First-principles data

Calculations on the band of the bend of SiH bonded to Si (mixed with the bend of SiH bonded to three Si; one mode per cell) at the reacting site after the step SiH2CH3* → SiH* + CH4(g) (at two bonded surface atoms (Si-SiH2CH3 and Si-H)) on otherwise hydrogen-terminated Si(110) surface (1.3 nm² cell) with PBEsol (remark: not checked against measurements; the product may have lower forms; rough, from few k-points) yield an IR intensity per cell summed over both in-plane directions of 170 km/mol.
Calculations on the band of the twist of NH2 bonded to two Si (mixed with the Mo-N stretch of N bonded to Mo and Si; Si-N stretch of N bonded to Mo and Si; the lower in wavenumber of 2 such; one mode per cell) at the reacting site after the step N-MoF5* + NH3 → N-MoF4(NH2)* + HF (earlier: MoF6 binds at N-H and loses F as HF; one surface proton had also moved) on (0001) face of beta-Si3N4 carrying 6.0 NH2 sites and 6.0 NH sites per nm² (1.5 nm² cell) with PBEsol (remark: not checked against measurements; the product may have lower forms; rough, from few k-points) yield an IR intensity per cell summed over both in-plane directions of 100 km/mol.